* gas-phase dissociative ionization e⁻ + Ta(NtBu)(NMe2) → Ta(NMe2)⁺ + NtBu + 2 e⁻: ωB97M-V//ωB97X-D3(BJ) (remark: not checked against measurements; a ground state's spin is unsure) thermochemical threshold energy at 0 K 12.43 eV
* gas-phase electron–ZrCl3(OSiH3) collision process yielding the ZrCl2(OSiH3)⁺ fragment ion, a neutral Cl atom and 2 free electrons: CCSD(T)//ωB97X-D3(BJ) (remark: not checked against measurements) thermochemical threshold energy at 0 K 12.30 eV
* the gas-phase dissociative electron attachment e⁻ + MeCpH → C5H5⁻ (SMILES [C]1=CC=CC1) + CH3, parent molecule: 1-methylcyclopentadiene: B2GP-PLYP-D3(BJ)//ωB97X-D3(BJ) (remark: not checked against measurements) thermochemical threshold energy at 0 K 3.36 eV
* dissociative ionization of gaseous AlOCl into AlO + Cl⁺ + 2 e⁻ by electron impact: ωB97M-V//ωB97X-D3(BJ) (remark: not checked against measurements) thermochemical threshold energy at 0 K 17.35 eV
* gas-phase dissociative ionization e⁻ + SiH3(CH2SiMe3) → SiH2(CH2SiMe3)⁺ (rearranged) + H + 2 e⁻: r²SCAN-D4//ωB97X-D3(BJ) (remark: not checked against measurements) thermochemical threshold energy at 0 K 9.89 eV
* electron-impact ion-pair formation from gas-phase TaOCl2 giving TaOCl⁺ and Cl⁻: r²SCAN-D4//ωB97X-D3(BJ) (remark: not checked against measurements) thermochemical threshold energy at 0 K 9.66 eV
* the gas-phase dissociative ionization e⁻ + SnCl3(OSiMe3) → SnCl3 + OSiMe3⁺ (rearranged) + 2 e⁻: ωB97M-V//ωB97X-D3(BJ) (remark: not checked against measurements) thermochemical threshold energy at 0 K 9.83 eV
* gas-phase dissociative electron attachment e⁻ + AsCl2(NEt2) → AsCl2⁻ + NEt2: r²SCAN-D4//ωB97X-D3(BJ) (remark: not checked against measurements; a ground state's spin is unsure) thermochemical threshold energy at 0 K 0.69 eV